Calculated properties

Ag3Sn in Pmm2, orthorhombic by optB88-vdW (remark: doubtful: the k-mesh, or the interpolation on it, may be too coarse) → density of states within about 0.2 eV of the Fermi energy 0.290 states/eV per atom
Hf2NbSn in P4/mmm, tetragonal by rSCAN → density of states within about 0.2 eV of the Fermi energy 0.624 states/eV per atom, average electron speed at the Fermi level 4.192 10⁵ m/s
BaVNiP2 in I-4m2, tetragonal, +0.8% equibiaxial strain in (110) by DFT-HSE06 → density of states within about 0.2 eV of the Fermi energy 0.170 states/eV per atom, DOS spin polarization near E_F 52.19 %, maximum site-projected spin moment 1.631 Bohr magnetons
Fe2CoIr6 in P-31m, +1.5% biaxial strain in the (0001) plane by DFT-r2SCAN → density of states within about 0.2 eV of the Fermi energy 0.783 states/eV per atom, DOS spin polarization near E_F 0.35 %, maximum site-projected spin moment 3.167 Bohr magnetons, E_strain 12.10 meV atom⁻¹, ⟨σ_∥⟩ (tension positive) 9.152 GPa
YScPdCu in F-43m, cubic by optB88-vdW → density of states within about 0.2 eV of the Fermi energy 0.746 states/eV per atom, average electron speed at the Fermi level 4.668 10⁵ m/s
Zr5Mo2 in I4/mmm, tetragonal by DFT (LDA) → density of states within about 0.2 eV of the Fermi energy 1.567 states/eV per atom
YPd2As2 in P-3m1, trigonal by DFT-r2SCAN → density of states within about 0.2 eV of the Fermi energy 0.594 states/eV per atom, directionally averaged bare plasma frequency 4.588 eV, basal-plane Drude plasma energy ħω_p 4.630 eV, intraband plasma frequency ω_p (E ∥ c) 4.504 eV, bulk resistivity × MFP, directional mean 13.90 10⁻¹⁶ Ω m², in-plane ρλ product 13.55 10⁻¹⁶ Ω m²
TaWRu4Pt2 in I4/mmm, tetragonal by DFT (LDA) → density of states within about 0.2 eV of the Fermi energy 0.602 states/eV per atom